Compound  System  Functional  Remark  Initial-state chemical shift of the In 1s binding energy from its mean in the defect-free film [eV]  In 1s binding energy shift in the initial-state approximation, relative to the same atom without the defect [eV]
a-InGaZnO (In:Ga:Zn = 1:4:1)  In atom (bonded to 6 O; 3.61 Å from the defect) at interstitial H (charge -1; as H on metal; nearest metals Ga at 1.7 Å, Zn at 1.9 Å, Zn at 2.6 Å, Ga at 3.1 Å and Ga at 3.3 Å)  r²SCAN  not checked against measurements; a learned potential made the glass; usually not the lowest form at this charge; without the cell's charged background, about 0.2 eV higher per unit of positive charge; with the core hole its sign may differ  0.45  0.02
a-InGaZnO (In:Ga:Zn = 1:2:1)  In atom (with a share of the trapped electrons; neighbours O at 2.08, 2.19, 2.31 and 2.38 Å; nearest metal Ga at 2.71 Å; 3.11 Å from the defect) at an O vacancy holding one H (charge -1; as H on metal; the missing O was bonded to 1 In and 2 Ga; nearest metals Ga at 1.9 Å, In at 2.0 Å, Ga at 2.5 Å, Zn at 2.7 Å and In at 3.1 Å)  r²SCAN  not checked against measurements; a learned potential made the glass; metals trap two of the electrons, and in HSE06 such forms are almost never as stable as charge +1; includes a lasting rearrangement of the glass; without the cell's charged background, about 0.2 eV higher per unit of positive charge; with the core hole its sign may differ  0.13  0.39
non-crystalline In-Ga oxide of metal composition In:Ga = 2:1  In atom (with a share of the trapped electrons; neighbours O at 2.05, 2.20, 2.28 and 2.52 Å; nearest metal In at 2.97 Å; 1.61 Å from the defect) at an O vacancy with one H 4.1 Å away (charge -1; as H on metal; the missing O was bonded to 1 In and 2 Ga; the metals nearest to the vacant site are In at 1.6 Å, In at 1.6 Å, In at 2.9 Å, In at 3.2 Å and Ga at 3.5 Å)  r²SCAN  not checked against measurements; a learned potential made the glass; metals trap two of the electrons, and in HSE06 such forms are almost never as stable as charge +1; without the cell's charged background, about 0.2 eV higher per unit of positive charge; with the core hole its sign may differ  0.35  0.25
amorphous In-Ga oxide (In:Ga = 1:2)  In atom (bonded to 5 O; 2.99 Å from the defect) at an O vacancy with two H 3.5 and 4.1 Å away (charge 0; as two H on metals; the missing O was bonded to 1 In and 2 Ga; the metals nearest to the vacant site are Ga at 2.0 Å, In at 2.0 Å, Ga at 2.3 Å, In at 3.0 Å and In at 3.5 Å)  r²SCAN  not checked against measurements; a learned potential made the glass; with the core hole its sign may differ  0.20  0.05